1. elementary step Ru(cyclo[C(CH2)CHCHCHCH])(ads) → Ru(ads) + cyclo[C(CH2)CHCHCHCH](ads) on the Ru(0001) surface: optB88-vdW//rev-vdW-DF2 (remark: the same calculation in rev-vdW-DF2 missed its lab check; DFT didn't follow the whole path) activation energy (Ea) relative to the adsorbed reactant state 0.46 eV
2. the reaction SiHF3* → SiF3* + H* on Ir(111): RPBE//rev-vdW-DF2 (remark: the path may rise further; it probably has a faster way to split; only an estimate, as no saddle converged; the reactant is unbound in this method, so this means little; the top lies below the separated reactants or products) activation energy (Ea) relative to the adsorbed reactant state -0.01 eV
3. the reaction BF* → B* + F* on Mo(110) precovered with 23.2 B per nm², 1.12 nm² cell: RPBE//rev-vdW-DF2 (remark: the barrier may be too high, as the path starts above the reactants' lowest state) activation energy (Ea) relative to the adsorbed reactant state 1.49 eV, reverse activation barrier from the separately adsorbed products 1.48 eV, transition-state energy relative to that on the clean surface, both referenced to the gas phase -0.44 eV
4. NH2(ads) → NH(ads) + H(ads) on Rh(111) with a preadsorbed NH density of 6.0 nm⁻², 1.01 nm² of surface per periodic cell: rev-vdW-DF2 (remark: this method missed its lab check on clean surfaces' barriers) activation energy (Ea) relative to the adsorbed reactant state 1.32 eV, reverse activation barrier from the separately adsorbed products 1.27 eV, transition-state energy relative to that on the clean surface, both referenced to the gas phase 0.87 eV